Simulation summary

## Si(100)-(2×1), with one H on each dimer atom, reaction Hacac → acac* + H* (by O-H scission, opening one of the surface's Si-Si bonds; Hacac = acetylacetone (enol)), 1.18 nm² cell, gas at 10 Pa
transition-state theory on rev-vdW-DF2//r²SCAN+rVV10 results
remark: this method missed its lab check on sticking probabilities; the saddle may be that of another motion; with estimated vibrations
log10 of the rate constant of the reaction from the adsorbed state in s⁻¹ (250 °C): 0.2

## CuAl (C2/m), missing Al atom (v_Al), cell with β = 125°
PBEsol results
remark: not checked against measurements; its lowest form is Cu vacancy plus Cu on Al's site
binding energy (positive if they attract) (Cu vacancy and Cu on Al's site): -0.01 eV